Calculated properties

1. amorphous SiO2 with 4.1 OH per nm², MoO2Cl2 adsorbed on a full inhibitor layer of 1,3-dimethylimidazol-2-ylidene (bound by IMe + H* → C5H9N2*; 0.7 per nm²), 1.45 nm² cell: transition-state theory on rev-vdW-DF2//r2SCAN+rVV10 (remark: not checked against measurements; one patch of a glass that a learned potential made; the slab has a lower form; with estimated vibrations) Arrhenius E$_{des}$ for intact molecular desorption at 400 °C 1.25 eV, lg(k$_{des}$/s⁻¹), molecular desorption, T = 250 °C 5.5, lg(k$_{des}$/s⁻¹), molecular desorption, T = 400 °C 8.2, lg(k$_{des}$/s⁻¹), molecular desorption, T = 550 °C 9.9